Simulation summary

Task: estimate the HSE06 result for Sr5Bi2OTe [P4/mmm].
Answer: K0 38 GPa

Q: What does MACE-MPA-0 (machine-learned potential) give for Zn2GeVAs4 [I-42m] (remark: not the ground state)?
A: The K0 is 59 GPa.

Q: What does PBEsol give for rock-salt LiH?
A: The K0 is 37 GPa.
Experiment gives it a bulk modulus of 31.5 GPa (single crystal, 298 K, 7Li isotope, adiabatic).

Q: What does PET-MAD-S 1.6 (machine-learned potential) give for MgZn2WN4 [I-42m]?
A: The K0 is 143 GPa.